Calculated properties

When monoclinic La2Rh2Ag in P2/m, No. 10 is calculated with DFT-PBEsol (remark: doubtful: it relaxed to a cell whose proportions differ from the given one's by over 8%), the ΔHf is -0.5 eV/atom.
We ran r2SCAN+D3(BJ)-ATM on monoclinic CaCdH2O2F2 in Pm, No. 6 and found that its ΔHf is -2.3 eV/atom.
When orthorhombic Ti6W3NiPd2 in Immm, No. 71 is calculated with optPBE-vdW (remark: doubtful: it includes the strain energy of another functional's geometry), the ΔHf is -0.3 eV/atom.
We ran vdW-DF-C09 on tetragonal Ba3Ga2O6 in I4/mmm, No. 139 (remark: doubtful: it includes the strain energy of another functional's geometry) and found that its ΔHf is -2.6 eV/atom.
We ran r2SCAN+D3(BJ) on Ga5Al3TeSe7 in P3m1 and found that its ΔHf is -0.7 eV/atom.
When Sc3SiC in Pm-3m is calculated with SevenNet-l3i5 (machine-learned potential), the ΔHf is -0.7 eV/atom.
We ran DFT-PBEsol on trigonal CaMg2SbAs in P3m1, No. 156 and found that its ΔHf is -0.8 eV/atom.
We ran WC on hexagonal Ti4C2GeCd in P-6m2, No. 187 (remark: doubtful: it includes the strain energy of another functional's geometry) and found that its ΔHf is -0.8 eV/atom.
When hexagonal SrI2 in P-62m, No. 189 is calculated with r2SCAN+D3(BJ)-ATM, the ΔHf is -2.2 eV/atom. In the lab, SrI2 (Pbca) shows a formation enthalpy of -558.1 kJ/mol (298 K).
We ran DFT-PBEsol on hexagonal RbIrTe2 in P63/mmc, No. 194 (remark: doubtful: two programs disagree under PBEsol) and found that its ΔHf is -0.5 eV/atom.
We ran r2SCAN+rVV10+SOC on ZrSn2S2Se4 in C2/m and found that its ΔHf is -0.8 eV/atom.
We ran DFT (r2SCAN) on trigonal PbCdSSe in P3m1, No. 156 and found that its ΔHf is -0.7 eV/atom.
When orthorhombic RbAgGaF5 in Pmmm, No. 47 is calculated with PBEsol+D3, the ΔHf is -2.3 eV/atom.
We ran hybrid DFT (HSE06) on MgNb2B6 in P6/mmm (remark: doubtful: it includes the strain energy of another functional's geometry) and found that its ΔHf is -0.7 eV/atom.
We ran MS0 on tetragonal CaBeZn2O4 in I-42m, No. 121 (remark: doubtful: it includes the strain energy of another functional's geometry) and found that its ΔHf is -2.2 eV/atom.
When Cd2HgZnTe4 in P3m1 is calculated with DFT-PBEsol, the ΔHf is -0.3 eV/atom.